Calculated properties

GGA-PBEsol gives V8Rh [I4/mmm] a density of states within about 0.2 eV of the Fermi energy of 1.119 states/eV per atom, a modulus of rigidity (Hill average) of 63.14 GPa, a Young's modulus E in the Hill approximation of 172.5 GPa, a C11 of 335.7 GPa, a C12 of 148.2 GPa and a C13 of 161.4 GPa.

GGA-PBEsol gives Ta2VMnCo2 [C2/m] a longitudinal wave speed c_L in a polycrystal of 5.627 km/s, a speed of sound (shear waves, polycrystal) of 2.978 km/s and a Debye characteristic temperature from elastic data of 422.6 K.

GGA-PBEsol gives NiZn3 [I4/mmm] (on the lattice of NiAu3) a direction-averaged ρλ of 9.197 10⁻¹⁶ Ω m², a basal-plane ρλ of 8.838 10⁻¹⁶ Ω m² and a c-axis resistivity–mean free path product of 10.01 10⁻¹⁶ Ω m².

HSE06 predicts that Fe5CoTe6 [R-3] has a total magnetic moment per atom of 1.43 μ_B/atom.

r²SCAN+SOC predicts that Ti4CN3 [Pmmm] has a formation enthalpy of -1.75 eV per atom.

LDA gives MoCr7 [I4/mmm] a density of states within about 0.2 eV of the Fermi energy of 0.769 states/eV per atom.

HSE06 predicts that Pb2SnS3 [Immm] (+1% biaxial strain in the (010) plane) has a calculated lowest direct bandgap of 0.444 eV, an E_strained − E_unstrained of 2.353 meV atom⁻¹ and a direction-averaged in-plane stress σ_ip (positive for tension) of 1.412 GPa.

r²SCAN predicts that Mg2CdSc6In3 [C2/m] (+2.4% biaxial strain in the (100) plane) has a lattice constant a of 10.46 Å, a b of 6.643 Å, a lattice constant c of 7.952 Å, a crystal density of 4.710 g cm⁻³, a ⟨d_NN⟩ of 3.092 Å and a distance from cadmium to the furthest atom in its first coordination sphere of 3.455 Å.